First-principles data

Calculations on neutral Cr on the Ti site (Cr_Ti) in Ti2CrCN2 [Immm, No. 71] (periodic cell with 30 atoms) with r2SCAN yield a density of states within about 0.4 eV of the Fermi energy of 0.228 states/eV per atom, an electron spin polarization in an energy window around EF of -27.72 %, a total magnetic moment per cell of 14.28 Bohr magnetons and a highest spin magnetic moment among all atomic sites of 2.343 Bohr magnetons.

With r2SCAN, we obtain for a neutral Nb monovacancy (v_Nb) (site 3 of 3) in TaNb3VN5 [P3m1, No. 156] (periodic cell with 40 atoms) a density of states within about 0.4 eV of the Fermi energy of 0.224 states/eV per atom.

Calculations on a Li-on-W substitution (Li_W) in WP2 [Cmc21, No. 36] (doped with 12.5% lithium) with BEEF-vdW yield a density of states within about 0.4 eV of the Fermi energy of 0.261 states/eV per atom.

Calculations on an Al-on-In substitution (Al_In) (4-fold site) in Au2CuIn2Sn [P-4m2, No. 115] (substituted fraction x = 1/8) with r2SCAN+SOC yield a density of states within about 0.4 eV of the Fermi energy of 0.357 states/eV per atom.

With HSE06, we obtain for La6In2CO [Fm-3m] a density of states within about 0.4 eV of the Fermi energy of 0.401 states/eV per atom.

With GFN1-xTB (tight binding), we obtain for ZrWMo2S8 [P-6m2] (remark: doubtful: it relaxed to a cell whose proportions differ from the given one's by over 8%) a density of states within about 0.4 eV of the Fermi energy of 0.167 states/eV per atom.

With r2SCAN, we obtain for a neutral F interstitial in CaLa2CoO6 [R-3] (30-atom cell) a density of states within about 0.4 eV of the Fermi energy of 0.179 states/eV per atom, an electron spin polarization in an energy window around EF of -52.85 %, a total magnetic moment per cell of 2 Bohr magnetons and a highest spin magnetic moment among all atomic sites of 0.827 Bohr magnetons.

Calculations on a neutral Ru monovacancy (V_Ru) in RuNiGe4 [Fmmm, No. 69] (periodic cell with 24 atoms) with GAM yield a density of states within about 0.4 eV of the Fermi energy of 0.424 states/eV per atom.

With HISS, we obtain for NiSi [Pmmn, No. 59] a density of states within about 0.4 eV of the Fermi energy of 0.185 states/eV per atom.

With r2SCAN, we obtain for HfNb2Sb [Cmcm] a density of states within about 0.4 eV of the Fermi energy of 0.658 states/eV per atom.

With PBEsol, we obtain for a neutral Sc-on-Te antisite in Sc2SbTe [R3m] (28-atom cell) a density of states within about 0.4 eV of the Fermi energy of 0.750 states/eV per atom.

With PBEsol, we obtain for a Mg-on-In substitution (Mg_In) in ZrZnInAl [Pmmm, No. 47] (substituted fraction x = 1/8) a density of states within about 0.4 eV of the Fermi energy of 0.281 states/eV per atom.